DFT results

crystal & theory & remark & reaction energy (each species adsorbed separately) [eV] \\
\hline
H-transfer step from adsorbed CH$_{2}$C(CH)O to the Ru(0001) surface, CH$_{2}$C(CH)O* → CH$_{2}$C(C)O* + H* & optB88-vdW//rev-vdW-DF2 & not checked against measurements & -0.23 \\
elementary step Mo(CH$_{2}$CHCH$_{2}$)$_{4}$* + * → Mo(CH$_{2}$CHCH$_{2}$)$_{3}$* + CH$_{2}$CHCH$_{2}$* on Mo(110) & optB88-vdW//rev-vdW-DF2 & this method puts whole depositions too far uphill & -4.08 \\